[HSE06] H at an interstitial site in amorphous Al-Sn-Zn oxide (Al:Sn:Zn = 1:2:4 at. ratio) (remark: a learned potential made the glass; not checked against measurements; some of its traps are shallow in r2SCAN, and may ionise in a larger cell): between-site standard deviation of EOH − E_hydride (charge state -1, OH adjacent to two trapped electrons) = 0.41 eV